First-principles data

Crystal; Space group; System; Method; Remark; Result; experiment
BaPdSbO6; P312; -; OFR2; -; density of states within about 0.2 eV of the Fermi level 0.836 states/eV per atom; -
La2Au3AgAl4; P-4m2, No. 115; neutral V_La, supercell of 30 atoms; r2SCAN+SOC; -; density of states within about 0.4 eV of the Fermi level 0.493 states/eV per atom; -
V2W5; -; slab cut parallel to the (001) plane, parent-cubic {310} orientation, with a thickness of about 14 Å; DFT-PBEsol; -; density of states within about 0.2 eV of the Fermi level 0.662 states/eV per atom; -
RbCuCl3; I4/mmm, No. 139; (100) surface, 6.8 Å thick film; HISS; -; computed band gap 1.1 eV; -
Zr8N2O; C2/m, No. 12; neutral V_N, supercell of 33 atoms; DFT-r2SCAN; -; "mean outward shift of the defect site's first shell of neighbours 0.036 Å; largest shift of a host atom 0.120 Å"; -
NbS; P3m1, No. 156; Y_Nb, 1-in-18 replacement; DFT-PBEsol; -; density of states within about 0.4 eV of the Fermi level 0.575 states/eV per atom; -
VMoO5; P4/n, No. 85; In_V, 1-in-4 replacement; DFT-HSE06; doubtful; computed widest gap near the Fermi level 1.847 eV; undoped VMoO5 (P4/n): optical gap 0.9 eV (direct allowed plot, lower of two edges, photoacoustic spectroscopy)
RhCo; I4_1/amd, No. 141; -; DFT-r2SCAN; doubtful; "elastic constant C44 127.0 GPa; Poisson's ratio (Hill average) 0.314; longitudinal speed of sound in a polycrystal 5.751 km/s; transverse speed of sound in a polycrystal 2.995 km/s; elastic Debye temperature 427.1 K"; -
φ-AgIn2; I4/mcm; (100) surface, 10.2 Å film; vdW-DF-cx; doubtful: it includes the strain energy of another functional's geometry; surface energy 0.9 J/m2; -
PdPtNi3GeSi3; Pm, No. 6; -; DFT-r2SCAN; -; "reflectance at 589 nm 58.56 %; refractive index at 589 nm 3.031; extinction coefficient at 589 nm 3.607; refractive index at 193 nm 1.780; extinction coefficient at 193 nm 2.233"; -
Na2LiCoH6; P-3m1, No. 164; -; DFT-PBEsol; -; mean electron mass 0.70 m_e; -
YbAl2Si2; P-3m1; (11-20) surface, 16.5 Å film; DFT-PBEsol; doubtful; density of states within about 0.2 eV of the Fermi level 1.162 states/eV per atom; -
Ga2GeO5; Pnnm, No. 58; Cr_Ge, 1-in-4 replacement; DFT-PBEsol; -; substitution energy 0.0 eV; -
ZrTiAg; -; slab cut parallel to the (101) plane, approx. thickness 10 Å, Zn instead of the outermost Ag; DFT-HSE06; -; net moment 0.1 μB/atom; -
In3Ga5Al2As2Sb8; Pm, No. 6; -; PET-OMat-S+D3(BJ) (machine-learned potential); -; volume 29 Å³/atom; -
Y2AuAg3; P4mm, No. 99; (110) surface, 7.8 Å thick film; DFT-r2SCAN; -; density of states within about 0.2 eV of the Fermi level 0.688 states/eV per atom; -